Calculated properties

| compound | system | functional | result |
|---|---|---|---|
| water-solvated [Si(C3H5O3)(OH)3] complex | tetrahedral, singlet, ligand bound by 1 alcohol O, protonated at carboxyl O; ligand, in any protonation state: L-lactate | B3LYP-D4/C-PCM with no outer waters | O-H bond distance (most positive H) 0.977 Å; vibrational ZPE 335.6 kJ/mol; number of atoms coordinated to Si 4 |
| [TeO(C2H3O2)(OH)4]⁻(aq) | octahedral, singlet, ligand bound by 1 carboxyl O; ligand, in any protonation state: acetate | B3LYP-D4/C-PCM with no outer waters | O-H bond distance (most positive H) 0.974 Å; vibrational ZPE 282.1 kJ/mol; number of atoms coordinated to Te 6 |
| aqueous [BF2(OH)(H2O)] | tetrahedral, singlet | B3LYP-D4/C-PCM with no outer waters | O-H bond distance (most positive H) 0.976 Å; vibrational ZPE 128.7 kJ/mol; number of atoms coordinated to B 4 |
| aqueous-phase [Ni(C5H7O2)(H2O)4]+ | octahedral, triplet, ligand bound by 2 carbonyl O; ligand, in any protonation state: acetylacetonate | B3LYP-D4/C-PCM with no outer waters | O-H bond distance (most positive H) 0.971 Å; vibrational ZPE 550.8 kJ/mol; number of atoms coordinated to Ni 6 |
| [Sb(HO2)2(OH)4]⁻(aq) | octahedral, singlet, ligand bound by 2 O, protonated at O ×2; ligand, in any protonation state: peroxide | B3LYP-D4/C-PCM with no outer waters | O-H bond distance (most positive H) 0.975 Å; vibrational ZPE 228.0 kJ/mol; number of atoms coordinated to Sb 6 |
| [CrF3(OH)(H2O)2]⁻(aq) | octahedral, spin multiplicity 4 | B3LYP-D4/C-PCM with no outer waters | O-H bond distance (most positive H) 0.972 Å; vibrational ZPE 177.6 kJ/mol; number of atoms coordinated to Cr 6 |
| water-solvated [YF2(OH)(H2O)4] complex | capped octahedral, singlet | B3LYP-D4/C-PCM with no outer waters | O-H bond distance (most positive H) 0.970 Å; vibrational ZPE 286.9 kJ/mol; number of atoms coordinated to Y 7 |
| water-solvated [Mg(HO2)(OH)(H2O)3] complex | trigonal bipyramidal, singlet, ligand bound by 1 O, protonated at O; ligand, in any protonation state: peroxide | B3LYP-D4/C-PCM with no outer waters | O-H bond distance (most positive H) 0.970 Å; vibrational ZPE 266.0 kJ/mol; number of atoms coordinated to Mg 5 |
| aqueous species Ga(H2O)6³⁺ | octahedral coordination, spin singlet | B3LYP-D4/C-PCM with no outer waters | O-H bond distance (most positive H) 0.974 Å; vibrational ZPE 399.4 kJ/mol; number of atoms coordinated to Ga 6 |
| water-solvated [Ru(C6H6NO6)(H2O)2] complex | octahedral, doublet, ligand bound by 1 amine N and 3 carboxyl O; ligand, in any protonation state: nitrilotriacetate | B3LYP-D4/C-PCM with no outer waters | O-H bond distance (most positive H) 0.973 Å; vibrational ZPE 485.1 kJ/mol; number of atoms coordinated to Ru 6 |
| aqueous-phase [Ru(C3H2O4)(H2O)4]+ | octahedral, doublet, ligand bound by 2 carboxyl O; ligand, in any protonation state: malonate | B3LYP-D4/C-PCM with no outer waters | O-H bond distance (most positive H) 0.974 Å; vibrational ZPE 414.6 kJ/mol; number of atoms coordinated to Ru 6 |
| aqueous-phase [HfCl3(H2O)5]+ | eight-coordinate dodecahedral, singlet spin state | B3LYP-D4/C-PCM with no outer waters | O-H bond distance (most positive H) 0.973 Å; vibrational ZPE 338.8 kJ/mol; number of atoms coordinated to Hf 8 |
| aqueous [Sb(H2SiO4)(OH)2(H2O)]⁻ | seesaw, singlet, ligand bound by 1 O, protonated at O ×2; ligand, in any protonation state: silicate | B3LYP-D4/C-PCM with no outer waters | O-H bond distance (most positive H) 0.968 Å; vibrational ZPE 222.6 kJ/mol; number of atoms coordinated to Sb 4 |
| [Co(C3H2O4)2(H2O)2]²⁻ dissolved in water | octahedral, quartet, ligand bound by 4 carboxyl O; ligand, in any protonation state: malonate | B3LYP-D4/C-PCM with no outer waters | O-H bond distance (most positive H) 0.971 Å; vibrational ZPE 410.5 kJ/mol; number of atoms coordinated to Co 6 |
| aqueous species CeF(H2O)7³⁺ | square-antiprismatic geometry, singlet state | B3LYP-D4/C-PCM with no outer waters | O-H bond distance (most positive H) 0.972 Å; vibrational ZPE 448.8 kJ/mol; number of atoms coordinated to Ce 8 |
| aqueous C6H11N3O2²⁺ | singlet, protonated at amine N, carboxyl O and ring N ×2; ligand, in any protonation state: L-histidinate | B3LYP-D4/C-PCM with no outer waters | O-H bond distance (most positive H) 0.978 Å; vibrational ZPE 494.2 kJ/mol |
| [MoO3(C2H4NO2)(OH)]²⁻ dissolved in water | distorted trigonal bipyramidal, singlet, ligand bound by 1 amine N; ligand, in any protonation state: glycinate | B3LYP-D4/C-PCM with no outer waters | O-H bond distance (most positive H) 0.999 Å; vibrational ZPE 241.3 kJ/mol; number of atoms coordinated to Mo 5 |
| water-solvated [Ti(C5H8NO2)(OH)3(H2O)] complex | distorted octahedral, singlet, ligand bound by 1 amine N and 1 carboxyl O; ligand, in any protonation state: L-prolinate | B3LYP-D4/C-PCM with no outer waters | O-H bond distance (most positive H) 0.971 Å; vibrational ZPE 517.8 kJ/mol; number of atoms coordinated to Ti 6 |
| aqueous-phase [Zn(HO2)(H2O)5]+ | octahedral, singlet, ligand bound by 1 O, protonated at O; ligand, in any protonation state: peroxide | B3LYP-D4/C-PCM with no outer waters | O-H bond distance (most positive H) 0.971 Å; vibrational ZPE 362.8 kJ/mol; number of atoms coordinated to Zn 6 |
| aqueous-phase [Fe(C4H4O6)(H2O)4]+ | octahedral, sextet, ligand bound by 1 alcohol O and 1 carboxyl O, protonated at alcohol O and carboxyl O; ligand, in any protonation state: L-tartrate | B3LYP-D4/C-PCM with no outer waters | O-H bond distance (most positive H) 0.972 Å; vibrational ZPE 504.3 kJ/mol; number of atoms coordinated to Fe 6 |
| water-solvated [TiF3(H2O)3] complex | doublet state, octahedral geometry | B3LYP-D4/C-PCM with no outer waters | O-H bond distance (most positive H) 0.971 Å; vibrational ZPE 207.3 kJ/mol; number of atoms coordinated to Ti 6 |
| [SiO(C2H2O3)(OH)2]²⁻ dissolved in water | tetrahedral, singlet, ligand bound by 1 alcohol O; ligand, in any protonation state: glycolate | B3LYP-D4/C-PCM with no outer waters | O-H bond distance (most positive H) 0.968 Å; vibrational ZPE 202.4 kJ/mol; number of atoms coordinated to Si 4 |
| aqueous [CeF5(OH)]³⁻ | octahedral, doublet | B3LYP-D4/C-PCM with no outer waters | O-H bond distance (most positive H) 0.967 Å; vibrational ZPE 39.4 kJ/mol; number of atoms coordinated to Ce 6 |
| water-solvated [Ta(C6H4O2)(OH)3(H2O)] complex | distorted octahedral, singlet, ligand bound by 2 phenolic O; ligand, in any protonation state: catecholate | B3LYP-D4/C-PCM with no outer waters | O-H bond distance (most positive H) 0.972 Å; vibrational ZPE 392.5 kJ/mol; number of atoms coordinated to Ta 6 |